Computed values

r2SCAN ΔSCF on r2SCAN+rVV10 geometries run on F-terminated amorphous Al2O3 (7.2 F nm⁻²), surface Al atom (bonded to F and 2 O, and to C of the adsorbate; 1.0 Å below the adsorbate-free surface's top heavy atom) beside intact adsorbed MgCp2, areal coverage of 0.90 per square nanometer (remark: its lab check passed, but had no case like this; one small patch, and a learned potential made the glass; the surface is metastable, as it has a lower form; partly dissociated, with a bond stretched by over 18%; a bond of the surface opens) finished: ΔEB(Al 2p3/2) relative to the substrate line = -0.17 eV, initial-state term of ΔEB(Al 2p3/2) relative to the substrate line = -0.04 eV, Al 2p3/2 final-state shift vs. the substrate line = -0.13 eV